Calculated properties

At the DFT (PBEsol) level, the (101̄1) surface plane of TiO₂ (titanium oxide) (P3₂21) (film 3.9 angstroms in thickness) shows an ionisation energy of 7.5 eV. In the lab, TiO2 (phase not stated) shows an ionisation energy of 7.3 eV. At the DFT (PBE) level, the (112̄0) surface plane of NaNCO (R3m) (film 3.5 angstroms in thickness) shows an ionisation energy of 6.6 eV. At the DFT (LDA) level, the (112̄0) surface plane of GaAlPSb (R3m) (film 6.2 angstroms in thickness) shows an ionisation energy of 5.1 eV. According to rSCAN, an ultrathin sheet of SbOBr has an ionisation energy of 7.1 eV. At the optB88-vdW level, the (112̄0) surface plane of ZnSiN₂ (R3m) (film 9.2 angstroms in thickness) shows an ionisation energy of 5.5 eV. At the rev-vdW-DF2 level, an ultrathin sheet of epsilon-GaTe (P6̄m2) (2 ML) (remark: doubtful) shows an ionisation energy of 5.1 eV. Experimentally, GaTe (C2/m) has an ionisation energy of 4.95 eV. According to DFT (PBE), the (100) surface plane of SrCu₂O₃ (strontium copper oxide) (Pmmn) (film 6.0 angstroms in thickness) has an ionisation energy of 3.8 eV. At the DFT (LDA) level, the (010) surface plane of In₂GaAsSb₂ (Imm2) (film 19.9 angstroms in thickness) (remark: doubtful: the k-points may have missed a band edge, or a crossing of bands) shows an ionisation energy of 4.7 eV. According to DFT (LDA), the (11-20) surface of Ga3PAs2 (P3m1) (5.9 Å film) has an ionisation energy of 5.2 eV. According to SCAN, the (11-20) surface of CuPt-ordered Ga2PAs (R3m) (8.0 Å film) has an ionisation energy of 5.4 eV. According to revPBE+D3, an ultrathin sheet of β-GaS (1 monolayer) has an ionisation energy of 6.0 eV. Experimentally, GaS (P63/mmc) has an ionisation energy of 6.5 eV. At the DFT (PBE) level, an ultrathin sheet of TiSn₂S₆ (titanium tin sulfide) shows an ionisation energy of 6.5 eV.